{"compound": "LuCuSe2", "space_group": "P3m1, No. 156", "method": "r2SCAN", "density [g/cm³]": 7.38, "energy above competing phases [meV/atom]": 16, "cohesive energy [eV/atom]": 4.67, "expt.": "LuCuSe2 (trigonal, P-3): density = 7.35 g/cm³ (X-ray)"}
{"compound": "Ba6Nd2YMo3O18", "space_group": "C2/m, No. 12", "method": "r2SCAN+U", "density [g/cm³]": 6.39, "energy above competing phases [meV/atom]": 4}
{"compound": "Y3Sc2Ge3", "space_group": "P63/mcm", "method": "revTPSS", "density [g/cm³]": 5.29, "states at Fermi level [per eV per atom]": 0.60}
{"compound": "K3Sc4Te8", "space_group": "R-3m, No. 166", "method": "r2SCAN+rVV10", "density [g/cm³]": 4.58, "energy above competing phases [meV/atom]": 47, "cohesive energy [eV/atom]": 4.03, "states at Fermi level [per eV per atom]": 0.19}